Simulation summary

crystal & space group & system & method & remark & result \\
\hline
InSb$_{3}$Se$_{2}$Te$_{4}$ & #160 & at the lattice parameters of BiSb$_{3}$Se$_{2}$Te$_{4}$ & rVV10 & - & lowest optical phonon at the zone centre (negative if imaginary) 14.35 cm⁻¹ \\
BaCdOSe & #186 & +1.5% isotropic strain within the (0001) plane & LDA & - & volume 24.0 Å³ per atom \\
Ta$_{3}$Nb$_{3}$As$_{3}$Sb$_{2}$P & #5 & -1.5% isotropic strain within the (001) plane & r2SCAN & - & volume 18.0 Å³ per atom \\
BaIrPdO$_{6}$ & #149 & -2.4% (0001) biaxial strain, out-of-plane dimension fixed & LAK & - & net moment 0.33 μB per atom \\
CuZnAlSe$_{3}$ & #8 & - & HISS & - & volume 22.1 Å³ per atom \\
SrMn2NAs & Cmcm & - & PBEsol & - & density 6.371 g/cm³; mean distance to the nearest neighbour 2.110 Å; lattice constant a 3.854 Å; lattice constant b 10.87 Å; lattice constant c 7.130 Å; mean distance from the Sr site to its 4 nearest neighbours 2.668 Å \\
Mg$_{2}$Zn$_{5}$S$_{7}$ & #160 & at the lattice parameters of Mg$_{2}$Cd$_{5}$S$_{7}$ & MACE-MPA-0 (machine-learned potential) & - & lowest optical phonon at the zone centre (negative if imaginary) 31.65 cm⁻¹ \\
Na$_{2}$MoF$_{5}$ & #123 & - & DSH & not the ground state & largest spin moment on one atom 2.652 μB \\
Ba$_{2}$GaO$_{3}$Br & #129 & - & MACE-MPA-0+D3(BJ) (machine-learned potential) & - & bulk modulus 44 GPa \\
Ca$_{6}$SnO$_{8}$ & #225 & - & r2SCAN & - & lattice constant a 9.549 Å; density 3.717 g/cm³; mean distance to the nearest neighbour 2.257 Å; shortest distance from O to its first shell of neighbours 2.107 Å; longest distance from O to its first shell of neighbours 2.387 Å \\
RbCl2F & P4/mmm & +1% uniaxial strain along [100], other dimensions held & PBEsol & - & energy relative to the unstrained cell 0.234 meV/atom; uniaxial stress, positive in tension 0.279 GPa \\
NbNi4Al5 & P4/mmm & - & BEEF-vdW & without LO-TO splitting & top optical phonon 345 cm⁻¹ \\